Calculated properties

cubic Cu3N by HSE06 + SOC → 600 K thermoelectric power (TEP) without doping -440 uV/K, 900 K thermoelectric power (TEP) without doping -334 uV/K
3C-SiC [F-43m], holes by PBEsol on HSE06 bands + SOC (remark: The mobility isn't shown to be converged with the carriers' mesh of wavevectors) → effective DOS at 300 K 12 ×10¹⁹ per cm³, modelled thermopower at 300 K for a carrier density of 1 × 10¹⁸ cm⁻³ 600 uV/K, highest model-predicted power factor (PF) at 300 K 120 μW/(cm K²), electronic dielectric constant 6.30, total dielectric constant (electronic + ionic) 9.7, highest phonon energy ħω_max 121 meV
Ba3N6Si2Sr2 [C2/c] by r2SCAN + SOC → intrinsic conductivity normalised by the relaxation time τ at 900 K 0.00027 ×10¹⁸ per Ω m s
MnO6Pd2 [P-31m] by r2SCAN+rVV10 (remark: without LO-TO splitting) → top zone-centre optical mode 599 cm⁻¹
RbOH [Cmc21] by DFT-r2SCAN → frequency ω of the strongest infrared-active mode 3561 cm⁻¹, IIR of the strongest band 227 km/mol, infrared intensity sum 920 km/mol, frequency of the highest polar LO mode 3612 cm⁻¹
rhombohedral ClOY, T = 600 K by r2SCAN+rVV10 → median mean free path (MFP) of heat-conducting phonons 21 nm, median group velocity of heat-carrying phonons 3.1 km/s, median relaxation time τ of the heat carriers 6.4 ps
Fe5O8 [C2/m] by r2SCAN+U and HSE06 → electronic dielectric constant 5.97, ε_ion 10.9, refractive index (RI) 2.44, refractive index anisotropy (Δn) 0.253, below-gap reflectance 0.176, electronic dipole polarizability 20.9 Å³ per formula unit
CdK2N12 [C2/m], conduction-band electrons by r2SCAN + SOC → S (300 K, doping 1e+18 cm⁻³) -708 uV/K, S (300 K, doping 1e+19 cm⁻³) -509 uV/K, S (300 K, doping 1e+20 cm⁻³) -311 uV/K, S (300 K, doping 1e+21 cm⁻³) -109 uV/K
S2Se2Te3Y4 [C2/m] by r2SCAN + SOC → intrinsic conductivity normalised by the relaxation time τ at 900 K 0.0012 ×10¹⁸ per Ω m s
Mg2N4SrW [Pmn21], T = 600 K by DFT-r2SCAN → lattice thermal conductivity κL in the a direction 6.1 W/(m K), lattice thermal conductivity along the b axis 3.1 W/(m K), c-axis lattice thermal conductivity 4.1 W/(m K)
BaFO6PU [P21/c], T = 300 K by DFT-r2SCAN → 3rd-order/2nd-order force ratio in percent for thermal displacements with classical statistics 15, four-phonon share of heat-carrying phonon scattering in per cent 22, coherence contribution to lattice thermal conductivity in percent 36
BaCuO7Te2 [Ama2], T = 600 K by DFT-r2SCAN → v_median of heat carriers along the axis of largest κ 2.2 km/s, median phonon lifetime (heat-carrying modes, κ_max direction) 3.9 ps
beta-Br3Ti [P63/mcm] by r2SCAN+U+rVV10 → E_f -1.41 eV atom⁻¹; vs measured: Br3Ti (phase not stated): formation enthalpy = -548.5 kJ/mol (298 K)
B3Ca4O10Y [Cm] by DFT-r2SCAN → E_f -3.24 eV atom⁻¹
PS4Tl3 [Pnma], T = 300 K by r2SCAN+rVV10 → median mean free path (MFP) of heat-conducting phonons 6.9 nm, median group velocity of heat-carrying phonons 0.98 km/s, median relaxation time τ of the heat carriers 6.8 ps
Cu2MgSnTe4 [I-42m], free holes by HSE06 + SOC → (S²σ/τ)_max at T = 300 K 5.2 ×10¹⁰ W/(m K² s), (S²σ/τ)_max at T = 600 K 17 ×10¹⁰ W/(m K² s), (S²σ/τ)_max at T = 900 K 33 ×10¹⁰ W/(m K² s)